Simulation summary

compound & system & functional & remark & absolute vacuum-level difference between the two surfaces [eV] \\
\hline
free-standing Hf0.5Zr0.5O2 slab (parent phase: monoclinic P21/c, orientation: (111), cation layers: 5) & Hf and Zr in alternate planes, with 3 H2O taken up on each face per 49 Å² cell & PBEsol on r2SCAN+rVV10 geometries & not checked against measurements; sensitive to the arrangement of H & 0.04 \\
free-standing (100) slab of tetragonal (P42/nmc) ZrO2 with 8 cation layers & indexed on a 3.6 × 3.6 × 5.2 Å cell, with 3 HCl taken up on each face per 37 Å² cell & r2SCAN on r2SCAN+rVV10 geometries & not checked against measurements; some molecules are loosely bound and turn easily; sensitive to the arrangement of H & 0.00 \\
free-standing HfO2 slab (parent phase: monoclinic P21/c, orientation: (-111), cation layers: 5) & with 2 × (O replaced by NH) on each face per 44 Å² cell & LDA on r2SCAN+rVV10 geometries & not checked against measurements; sensitive to the arrangement of H & 0.00 \\